Simulation summary

HSE06 ΔSCF on r²SCAN geometries run on amorphous oxide with a metal composition of In:Ga:Zn = 1:3:2, Ga atom (with a share of the trapped electrons; neighbours O at 1.84, 1.85 and 1.90 Å; nearest metal Ga at 2.66 Å; 1.54 Å from the defect) at an O vacancy (charge 0; the missing O was bonded to 2 Ga and 1 Zn; nearest metals Ga at 1.5 Å, Ga at 1.6 Å, Zn at 1.9 Å, Ga at 3.5 Å and Zn at 3.5 Å) (remark: not checked against measurements; a learned potential made the glass) finished: Ga 2p core-level shift (CLS) from the mean Ga binding energy in the pristine film = -0.06 eV
RPBE at r²SCAN's lattice run on wurtzite GaN [P63mc], Be–S complex (Be_Ga–S_N), charge state 0, Cs symmetry finished: average distance between the defect Be atom and 3 neighboring N atoms = 1.743 angstrom
PBEsol ΔSCF on r²SCAN+rVV10 geometries run on bare (110)-oriented molybdenum surface, Br atom (bonded to 3 Mo of the surface; one of 3 alike) of reacted SiBr4 (split into BrSi (on Mo) and 3 × Br (on Mo)), adsorption density 0.89 nm⁻² (remark: its lab check passed, but had no case like this; other products may be lower) finished: Br 3d5/2 BE (vs. EF, one-point calibration to experiment) = 69.71 eV
r²SCAN run on amorphous Ga-Zn oxide (Ga:Zn = 2:1), Ga atom (neighbours O at 1.83, 1.88 and 1.90 Å; nearest metal Ga at 2.72 Å; 1.77 Å from the defect) with the most spin in its sphere at an O vacancy holding one H (charge 0; as H on metal; the missing O was bonded to 2 Ga and 2 Zn; nearest metals Ga at 1.8 Å, Ga at 2.0 Å, Zn at 2.1 Å, Zn at 2.7 Å and Zn at 2.8 Å) (remark: a learned potential made the glass; this form is never the stable one in HSE06) finished: atomic s spin population ρs in the PAW sphere = 0.149 electrons, p contribution to the atom's net spin in its projector augmented-wave (PAW) sphere = 0.119 electrons, local d spin magnetization in the PAW sphere = 0.005 electrons